DFT results

## SnGe2Se3 [No. 156], (11-20) face, 8.0 Å thin film
AM05 results
remark: doubtful: it includes the strain energy of another functional's geometry
specific surface energy: 0.25 J/m^2

## MnCu2 [No. 164], (0001) face, 12.5 Å thin film
LDA results
remark: doubtful
specific surface energy: 2.09 J/m^2

## KBiO3 [R-3c], (11-20) surface, 12.1 Å film
PET-OMat-S (machine-learned potential) results
specific surface energy: 0.63 J/m^2

## NiCuAl [No. 107], (110) face, 10.3 Å thin film
PBEsol results
specific surface energy: 1.67 J/m^2

## ilmenite-type ZnSnO3 [R-3], (0001) surface, 4.7 Å film
PBEsol results
specific surface energy: 0.46 J/m^2

## ZrSiC2 [No. 186], (11-20) face, 4.9 Å thin film
PBE results
remark: doubtful: it includes the strain energy of another functional's geometry
specific surface energy: 1.49 J/m^2

## InBP2 [No. 160], (11-20) face, 3.7 Å thin film
rev-vdW-DF2 results
remark: doubtful: it includes the strain energy of another functional's geometry
specific surface energy: 0.28 J/m^2

## TiNiSi2 [Pmn21], (100) surface, 3.8 Å film
PET-MAD-S 1.6 (machine-learned potential) results
specific surface energy: 1.58 J/m^2